CaAgIn in Pnma
functional: r2SCAN
cell volume per atom: 24.6 Å³ per atom

YPtCuIn in F-43m
functional: r2SCAN
cell volume per atom: 18.8 Å³ per atom

BaIr<sub>5</sub>Si<sub>3</sub> in Cmcm
functional: r2SCAN
cell volume per atom: 17.1 Å³ per atom

Th5Bi3 in P63/mcm
functional: r2SCAN+rVV10
cell volume per atom: 31.8 Å³ per atom

IrPtGe<sub>2</sub> in Pmn2<sub>1</sub>
functional: r2SCAN
cell volume per atom: 15.9 Å³ per atom

CaEu<sub>2</sub>UN<sub>4</sub> in I4/mmm
functional: r2SCAN
cell volume per atom: 15.7 Å³ per atom

CrNi5Ir6 in C2/m
functional: r2SCAN
cell volume per atom: 12.6 Å³ per atom

CuFeCrO<sub>4</sub> in P4<sub>1</sub>22
functional: r2SCAN+U
cell volume per atom: 10.4 Å³ per atom

Y4NBr2Cl3 in C2/m
functional: r2SCAN
cell volume per atom: 23.8 Å³ per atom

SrInNbO<sub>5</sub> in C2/c
functional: r2SCAN
cell volume per atom: 14.9 Å³ per atom

KCoNp<sub>2</sub>S<sub>4</sub> in Cmcm
functional: r2SCAN
cell volume per atom: 24.1 Å³ per atom

Mn24Ru5 in C2
functional: r2SCAN
cell volume per atom: 13.7 Å³ per atom

Ti5Ru4Al in P4/mmm
functional: r2SCAN
cell volume per atom: 14.7 Å³ per atom

Ti4GaSiN2 in P-6m2
functional: r2SCAN
cell volume per atom: 12.6 Å³ per atom

CaRhBi in Pnma
functional: r2SCAN
cell volume per atom: 23.1 Å³ per atom

Tb5CuBi3 in P-62m
functional: r2SCAN+rVV10
cell volume per atom: 26.3 Å³ per atom

YPSe2S2 in P-1
functional: r2SCAN+rVV10
cell volume per atom: 25.9 Å³ per atom

Ti4NbSiSb2 in I4/mcm
functional: r2SCAN
cell volume per atom: 17.5 Å³ per atom

SrAg<sub>2</sub>SeS in I4cm
functional: r2SCAN+rVV10
cell volume per atom: 25.2 Å³ per atom

LaSe2 in P4bm
functional: r2SCAN+rVV10
cell volume per atom: 25.9 Å³ per atom

Mn<sub>3</sub>Ta<sub>2</sub>Se<sub>8</sub> in Pbam
functional: r2SCAN
cell volume per atom: 23.3 Å³ per atom

Ca<sub>3</sub>LaPt<sub>4</sub> in P4/mmm
functional: r2SCAN
cell volume per atom: 21.8 Å³ per atom

Rb2NiMnS4 in Fddd
functional: r2SCAN+rVV10
cell volume per atom: 25.4 Å³ per atom

TlBa<sub>5</sub>I<sub>5</sub> in C2/m
functional: r2SCAN+rVV10
cell volume per atom: 47.7 Å³ per atom